Simulation summary

Calculations on Li2RbI2Br (#44) with r2SCAN meta-GGA yield a V/N of 36 A^3/atom.
Calculations on the (010) surface of In4Bi3 (Cmcm) with r2SCAN+rVV10 yield an E_surf of 0.8 J/m².
With r2SCAN meta-GGA, we obtain for the (031) surface of PaTa2B3O12 (Fddd) an E_surf of 0.7 J/m².
Calculations on Nd2SrB15H2 (#139) with r2SCAN meta-GGA yield a calculated density of 4.43 g/cm3, a signed distance to the hull of all other phases (positive above) of 37 meV per atom and a density of states at the Fermi level of 0.09 per eV per atom.
Calculations on InDyI3Br (#14) with r2SCAN+rVV10 yield a pressure derivative of the average refractive index (dn/dP) of 103.32 10⁻³ per GPa, a stress-optical constant C_max of 50.36 per TPa, a maximum M2 (longitudinal acoustic mode) of 281.50 10⁻¹⁵ s³/kg and a largest Brillouin scattering figure of merit n⁷p²/ρv of 1884.2 10⁻⁹ m² s/kg.
Calculations on the platinum gallium sulfide PtGaS (#14) with HSE06 hybrid DFT yield a calculated E_gap of 0.0 eV.
With HSE06 hybrid DFT, we obtain for the mercury arsenide HgAs4 (#92) a calculated min. direct gap of 0.39 eV.
With r2SCAN meta-GGA, we obtain for a (0 1 0)-oriented Ca2OCl2 surface (#72) an E_surf of 0.4 J/m².